First-principles data

formula	symmetry	theory	remark	result
AlCsH₂	Cmcm, no. 63	TASK	-	hole mass (harmonic mean over directions) 0.336 m_e
Sc2MoO6	I-42m	TM	-	hole mass (harmonic mean over directions) 1.938 m_e
HfMnO₃	R3̄, no. 148	mBEEF	doubtful	hole mass (harmonic mean over directions) 4.015 m_e
Al₂Zn₃S₅Se	R3, no. 146	PBEsol	-	hole mass (harmonic mean over directions) 1.107 m_e; shear modulus (Hill average) 27.27 GPa; Young's modulus (Hill average) 69.56 GPa; elastic constant C11 81.57 GPa; elastic constant C12 32.53 GPa
ordered Ga₂S₂Te₀.₅Se₀.₅	Imm2, no. 44	r²SCAN	doubtful	hole mass (harmonic mean over directions) 2.074 m_e
ordered In₀.₂Ga₀.₈P	I4̄m2, no. 119	r²SCAN	-	hole mass (harmonic mean over directions) 0.236 m_e
BaSr2Pb3Se5S	P1	PBEsol	-	hole mass (harmonic mean over directions) 0.331 m_e; shear modulus (Hill average) 26.48 GPa; Young's modulus (Hill average) 67.27 GPa; highest zone-centre vibration of the computed cell 189.0 cm⁻¹; energy of mixing from BaSr2Pb3S6 and BaSr2Pb3Se6 in the C2/m structure 3.598 meV/atom; Poisson's ratio (Hill average) 0.270
kesterite MnCu₂GeS₄	-	PBEsol	doubtful	hole mass (harmonic mean over directions) 0.696 m_e